DFT results

Task: estimate the r2SCAN result for Mo3O8W (Pm-3m, #221) (remark: doubtful: the cell and its end members may not have kept one structure).
Answer: enthalpy of mixing ΔH_mix from the Fm-3m end members MoO2 and WO2 -64.47 meV/atom